First-principles data

When CoPtF$_{6}$ (space group P$\bar{3}$1c) is calculated with r2SCAN+U, the square root of the per-axis mean-square displacement (MSD) of Co at 0 K is 0.042 Å, the square root of the per-axis mean-square displacement (MSD) of Pt at 0 K is 0.029 Å and the square root of the per-axis mean-square displacement (MSD) of F at 0 K is 0.061 Å.
We ran DFT (r2SCAN) on spinel zinc thioaluminate and found that its square root of the per-axis mean-square displacement (MSD) of Zn at 0 K is 0.045 Å, its square root of the per-axis mean-square displacement (MSD) of Al at 0 K is 0.051 Å and its square root of the per-axis mean-square displacement (MSD) of S at 0 K is 0.047 Å.
When rhombohedral LiNO3 (space group R-3c) is calculated with DFT (r2SCAN), the square root of the per-axis mean-square displacement (MSD) of Li at 0 K is 0.094 Å, the square root of the per-axis mean-square displacement (MSD) of N at 0 K is 0.053 Å and the square root of the per-axis mean-square displacement (MSD) of O at 0 K is 0.065 Å.
When CoNb$_{2}$S$_{6}$ (space group P$\bar{1}$) is calculated with r2SCAN+rVV10, the square root of the per-axis mean-square displacement (MSD) of Co at 0 K is 0.047 Å, the square root of the per-axis mean-square displacement (MSD) of Nb at 0 K is 0.036 Å and the square root of the per-axis mean-square displacement (MSD) of S at 0 K is 0.049 Å.